First-principles data

Q: What does r2SCAN meta-GGA give for a (102̄)-oriented surface of GdTa₃O₉ in P2₁/m (2 O termination above 2 O and O, from the bulk band edges)?
A: The CBM depth below vacuum is 4.03 eV.